Crystal, Space group, Case, Theory, Result
PdNi3, P21/m, -, PBEsol, unit-cell edge length a 5.079 angstrom; b lattice parameter 3.586 angstrom; length of lattice vector c 5.639 angstrom; theoretical density 10.17 g/cm3; avg. NN distance rNN 2.454 angstrom; angle β between the conventional lattice vectors a and c 116.1 °
PtHg2GaPb2, R-3m, "Ge substitutional on Ga (GeGa), 1 in 4", PBE, unit-cell edge length a 4.738 angstrom; length of lattice vector c 24.31 angstrom; average distance from the dopant site to its 8 nearest neighbors 2.962 angstrom; per-atom volume change ΔV/V0 0.019 %